Simulation summary

| Formula | System | Functional | ZPL for capture of a valence-band hole (initial charge state 0) [eV] | Lattice relaxation energy for hole capture by the 0 charge state [eV] | Average phonon energy for hole capture in charge state 0 [meV] | Lower bound on the Huang–Rhys factor S for hole capture in charge state 0 | Classical NMP hole-capture barrier (initial charge state 0) [eV] | Vertical emission energy for radiative hole capture by the 0 state [eV] |
|---|---|---|---|---|---|---|---|---|
| corundum (Al₂O₃) | zirconium on the aluminum site | HSE06 | 6.14 | 1.13 | 93 | 12.2 | 5.53 | 5.00 |